r²SCAN predicts that neutral V<sub>Al</sub> (site 2 of 4) in Al<sub>2</sub>GaN<sub>2</sub>P [P1] (24 atoms per supercell) (remark: doubtful) has a M<sub>tot</sub> per cell of 0.500 μ_B and a max. atomic spin moment m<sub>s</sub> of 0.262 μ_B. HSE06 gives Bi substituting for Mo (site 1 of 2) in Mo2VSnS8 [P3m1] (1 in 6) (remark: doubtful) a M<sub>tot</sub> per cell of 3.619 μ_B. r2SCAN+rVV10 predicts that Hf<sub>Ti</sub> in TiClI<sub>2</sub> [Ama2] (1 out of 8) (remark: doubtful) has a M<sub>tot</sub> per cell of 5.999 μ_B. r²SCAN gives S substituting for I in SrAcO2I [I4mm] (1 in 5) a M<sub>tot</sub> per cell of 1 μ_B and a max. atomic spin moment m<sub>s</sub> of 0.475 μ_B.